{"compound": "TiC", "space_group": "Fm-3m, No. 225", "system": "vacancy-assisted Co migration, substituting for C, as a complex with a vacant C site", "method": "RPBE on r²SCAN geometries", "remark": "not checked against measurements; a lower path may be missing; activation energies built on it missed their lab check", "migration energy for three-dimensional diffusion [eV]": 2.11, "highest transition-state energy among the impurity hops, referenced to the ground-state impurity–vacancy complex [eV]": 0.51}
{"compound": "Nb_W in free-standing monolayer 2H-WS2 under 2% biaxial tensile strain", "method": "rev-vdW-DF2", "remark": "not checked against measurements", "E_form (neutral) relative to body-centered cubic Nb and W [eV]": -0.77}
{"compound": "Te(tBu)2 adsorbed on hydroxylated α-Al2O3(0001), with 15.3 bridging OH per nm²", "system": "coverage 0.73 per nm², intact", "method": "ωB97M-V//r²SCAN+rVV10", "remark": "not checked against measurements", "adsorption energy, defined as E(adsorbate/surface) − E(surface) − E(free adsorbate) [eV]": -0.88}
{"compound": "amorphous HfO2 with 6.7 OH per nm²", "system": "tetrakis(tert-butoxo)hafnium adsorbed on a full inhibitor layer of (dimethylamino)trimethylsilane (bound by SiMe3(NMe2) + H* → SiC3H9* + C2H7N; 2.5 per nm²), 1.19 nm² cell", "method": "rev-vdW-DF2//r²SCAN+rVV10", "remark": "not checked against measurements; crowded by its periodic images; one patch of a glass that a learned potential made", "adsorption energy of the intact molecule, negative when bound [eV]": -0.83}
{"compound": "hydrogen-passivated (2×1) reconstruction of the silicon (001) surface, outside the reaction site", "system": "reaction H* + Cl* → HCl(g) (recombinative desorption) at neighbouring atoms of two dimers in one row (Si-H and Ge-Cl), 2.36 nm² simulation cell", "method": "transition-state theory on HSE06-D3(BJ)//r²SCAN+rVV10 with a ωB97M-V cluster correction", "remark": "r2SCAN+rVV10 missed its lab check on barriers; a lower path may exist; the saddle may be that of another motion", "log10 of the rate coefficient for crossing the barrier, in s⁻¹, at 400 °C": -6.0, "log10 of the rate coefficient for crossing the barrier, in s⁻¹, at 600 °C": -1.2, "log10 of the rate coefficient for crossing the barrier, in s⁻¹, at 800 °C": 1.7, "log10 of the rate coefficient for crossing the barrier, in s⁻¹, at 1000 °C": 3.8}
{"compound": "Al(C2H5)2Br dissociation into Al(C2H5)Br and C2H5 on the Al-terminated (110) surface of γ-TiAl", "method": "r²SCAN+rVV10//rev-vdW-DF2", "remark": "the same calculation in rev-vdW-DF2 missed its lab check; no saddle, as the path falls straight to the products; the slab's lower magnetic state isn't used", "E_max(proposed path) − E(adsorbed reactant) [eV]": 0.03, "peak energy of the proposed reaction pathway with respect to the gaseous reactant [eV]": -1.66}
{"compound": "electron-induced loss of a singly charged fluorine cation from gas-phase CoOF2 leaving neutral CoOF and 2 free electrons", "method": "CCSD(T)//ωB97X-D3(BJ)", "remark": "not checked against measurements; some of this molecule's thresholds have a large triples correction", "reaction threshold energy from thermochemistry at 0 K [eV]": 20.16}
{"compound": "one Br atom filling a single Ru vacancy 4.3 Å beneath the Al-terminated (100) facet of RuAl", "method": "r²SCAN+rVV10 on rescaled rev-vdW-DF2 geometries", "remark": "the same calculation in rev-vdW-DF2 missed its lab check on pure metals", "Br_Ru defect formation energy with chemical potentials fixed by gas-phase HBr minus ½ H2 for Br and the elemental solid for Ru [eV]": 3.91}
{"compound": "gas-phase dissociative ionization e⁻ + MoCl5(NHMe2) → MoCl4(NHMe2)⁺ + Cl + 2 e⁻", "method": "B2GP-PLYP-D3(BJ)//ωB97X-D3(BJ)", "remark": "not checked against measurements", "reaction threshold energy from thermochemistry at 0 K [eV]": 9.92}
{"compound": "Si", "space_group": "Fd-3m, No. 227", "system": "Si-site As impurity at the 90-degree Shockley partial dislocation, Burgers vector 1/6⟨112⟩, line along ⟨110⟩, glide plane (111), core structure: glide set, with the double-period reconstruction, one defect per 15.4 Å of line", "method": "r2SCAN", "remark": "this method missed its lab check", "binding energy to the dislocation in charge state +1 (positive = attractive) [eV]": 0.15}
{"compound": "amorphous phase of In-Ga-Zn-O with 3:2:1 cation stoichiometry", "system": "O atom (bonded to 3 In and 1 Ga at 1.88 to 2.27 Å), pristine structure from quench run 1", "method": "HSE06 on r²SCAN geometries", "remark": "such values missed their lab check; a learned potential made the glass; the sign means little, as η is near 1", "¹⁷O quadrupole coupling C_Q (eQV_zz/h) [MHz]": 1.92}
{"compound": "α-cristobalite SiO2(101) with 4.9 F atoms per nm²", "system": "ligand transfer F* + In(CH3)3 → CH3* + InF(CH3)2, which hands CH3 to a top Si atom (originally bonded to 3 O and 1 F), in-plane supercell area: 1.63 nm2", "method": "r²SCAN+rVV10", "remark": "this method missed its lab check on barriers", "energy barrier from the adsorbed state [eV]": 0.86, "ETS − E_separated reactants [eV]": 0.37, "reverse reaction barrier with the products still adsorbed [eV]": 1.10, "overall barrier including desorption (largest rise from any state to a later one) [eV]": 0.86}
{"compound": "lone platinum atom on a free-standing one-layer 1T-PtSe2 membrane with two Se vacancies, one in each face and as near each other as possible", "system": "at its final position after adsorption", "method": "r²SCAN+rVV10", "Bader effective charge of Pt, positive for electron loss [e]": -0.11, "Hirshfeld spin moment of Pt [μ_B]": 0.00, "total spin moment M_tot [μ_B]": 0, "minimum Pt-Pt interatomic separation [Å]": 2.54}
{"compound": "SiCl2CH3/MoSi2(10-11) (hexagonal phase, Si termination)", "method": "rev-vdW-DF2", "net Bader charge of the adsorbate [e]": -0.01, "Δφ on adsorption at 1.07 nm² per adsorbate [eV]": -0.06, "maximum harmonic vibrational wavenumber of the adsorbate [cm^-1]": 3033}
{"compound": "amorphous Ga-Zn-O with Ga:Zn = 1:5", "system": "O atom (neighbours Zn at 1.92 Å (which has 3 O), Zn at 1.95 Å (4 O), Zn at 2.01 Å (4 O), Zn at 2.20 Å (4 O)), pristine structure from quench run 2", "method": "r²SCAN ΔSCF", "remark": "not checked against measurements; a learned potential made the glass", "O 1s chemical shift in binding energy, referenced to the average of all O sites in the defect-free film [eV]": 0.30}
{"compound": "substitutional iridium on an copper site in a-Cu50Zr50", "system": "site-averaged", "method": "r2SCAN", "remark": "not checked against measurements; a learned potential made the glass; sites were chosen for an easy hop of the host's atom", "Eb(solute–V_Cu), neighbouring pair, positive for attraction [eV]": 0.20, "migration energy for exchange with a neighbouring Cu vacancy [eV]": 1.11}